Simulation summary

LiZnBN<sub>2</sub> in No. 119 | DFT (LDA) | hole mass (harmonic mean over directions) 0.853 m_e | shear modulus (Hill average) 23.65 GPa | Young's modulus (Hill average) 66.11 GPa | elastic constant C11 138.6 GPa | elastic constant C12 63.31 GPa
rock-salt RbF in Fm-3m, +2% uniaxial strain along [001] | DFT-r2SCAN (remark: doubtful) | hole mass (harmonic mean over directions) 2.804 m_e
cesium potassium sulfide CsK<sub>3</sub>S<sub>2</sub> in No. 122 | DFT-PBEsol | hole mass (harmonic mean over directions) 2.658 m_e | energy relative to the P-4m2 order -3.750 meV/atom
C<sub>10</sub>H<sub>10</sub>O<sub>4</sub>S<sub>2</sub> in No. 2, at 2 GPa | rVV10 | hole mass (harmonic mean over directions) 1.297 m_e
bismuth thallium fluoride BiTlF<sub>6</sub> in No. 225, +1.2% uniaxial strain along [001] | HLE17 (remark: doubtful) | hole mass (harmonic mean over directions) 0.925 m_e
HgCoC<sub>4</sub>N<sub>4</sub>Se<sub>4</sub> in No. 82, -0.8% biaxial strain in the (001) plane | DFT-HSE06 | hole mass (harmonic mean over directions) 3.284 m_e | largest spin moment on one atom 2.601 μB | energy relative to the unstrained cell 0.165 meV/atom | mean in-plane stress, positive in tension -0.137 GPa
C<sub>10</sub>H<sub>2</sub>I<sub>2</sub>O<sub>2</sub>S<sub>2</sub> in No. 14, at 1.5 GPa | r2SCAN+D4 | hole mass (harmonic mean over directions) 1.275 m_e
Cd<sub>2</sub>Zn<sub>2</sub>TeS<sub>3</sub> in No. 8 | DFT-r2SCAN | hole mass (harmonic mean over directions) 0.313 m_e
aluminum selenide in No. 33, at 1.5 GPa | DFT-r2SCAN | hole mass (harmonic mean over directions) 0.403 m_e
magnesium cadmium sulfide MgCdS<sub>2</sub> in No. 115 | DFT (LDA) | hole mass (harmonic mean over directions) 0.504 m_e | shear modulus (Hill average) 17.51 GPa | Young's modulus (Hill average) 48.02 GPa | elastic constant C11 92.35 GPa | elastic constant C12 40.79 GPa
C<sub>2</sub>H<sub>6</sub>N<sub>10</sub>O<sub>2</sub> in No. 2 | r2SCAN-L (remark: doubtful) | hole mass (harmonic mean over directions) 6.236 m_e
PdSe<sub>2</sub>Br<sub>6</sub> in No. 2 | optB88-vdW (remark: doubtful) | hole mass (harmonic mean over directions) 0.849 m_e
C<sub>11</sub>H<sub>8</sub>BrN<sub>3</sub>O in No. 2, at 2 GPa | r2SCAN+D3(BJ) (remark: doubtful) | hole mass (harmonic mean over directions) 1.888 m_e
α-tetrathiafulvalene (C<sub>6</sub>H<sub>4</sub>S<sub>4</sub>) in No. 14, at 1.5 GPa | r2SCAN+rVV10 | hole mass (harmonic mean over directions) 1.718 m_e
M'-yttrium tantalate in No. 13 | MGGAC | hole mass (harmonic mean over directions) 1.990 m_e
K3AlF6 in R-3 | DFT-PBEsol (remark: doubtful) | hole mass (harmonic mean over directions) 7.239 m_e
Li2RbBrCl2 in Immm, -1.6% [010] uniaxial strain | TASK (remark: doubtful) | hole mass (harmonic mean over directions) 1.435 m_e
K2In2S3Te in C2 | DFT-PBEsol | hole mass (harmonic mean over directions) 0.700 m_e
strontium zinc oxide Sr<sub>3</sub>ZnO<sub>4</sub> in No. 38 | vdW-DF3-opt2 (remark: doubtful) | hole mass (harmonic mean over directions) 3.706 m_e
MgAl2Se4 in R-3m | rev-vdW-DF2 | hole mass (harmonic mean over directions) 0.705 m_e
RbBe4As3 in P4/mmm | DFT-r2SCAN | hole mass (harmonic mean over directions) 0.281 m_e
BaHfSb<sub>2</sub>O<sub>8</sub> in No. 12, +0.75% biaxial strain in the (001) plane | DFT-r2SCAN (remark: doubtful) | hole mass (harmonic mean over directions) 3.549 m_e
orpiment (arsenic(III) sulfide) in No. 14, -2.4% uniaxial strain along [001] | rev-vdW-DF2 | hole mass (harmonic mean over directions) 0.764 m_e | energy relative to the unstrained cell 3.775 meV/atom | uniaxial stress, positive in tension -2.192 GPa
Kr in Im-3m | r2SCAN+D3(BJ) (remark: doubtful) | hole mass (harmonic mean over directions) 2.153 m_e
MgMnBr6 in P312 | WC (remark: doubtful) | hole mass (harmonic mean over directions) 0.589 m_e
Zn3CdSi4As6Sb2 in P1 | DFT-r2SCAN | hole mass (harmonic mean over directions) 0.162 m_e
barium magnesium arsenide Ba<sub>2</sub>MgAs<sub>2</sub> in No. 72 | GLLB-SC | hole mass (harmonic mean over directions) 0.463 m_e
lanthanum yttrium aluminum oxide LaYAl<sub>2</sub>O<sub>6</sub> in No. 44 | vdW-DF-cx (remark: doubtful) | hole mass (harmonic mean over directions) 1.047 m_e
Ga<sub>2</sub>BN<sub>3</sub> in No. 44 | DFT-r2SCAN | hole mass (harmonic mean over directions) 0.480 m_e
HfV2WO10 in P4, at 10 GPa | MS-PBEl (remark: doubtful) | hole mass (harmonic mean over directions) 0.554 m_e
CH<sub>3</sub>F<sub>2</sub>NOS in No. 2, at 2 GPa | optB88-vdW (remark: doubtful) | hole mass (harmonic mean over directions) 5.099 m_e
BaSb<sub>2</sub>Nb<sub>2</sub>O<sub>9</sub> in No. 139 | r2SCAN+D3(BJ) | hole mass (harmonic mean over directions) 1.454 m_e | median energy of the optical transitions 6.077 eV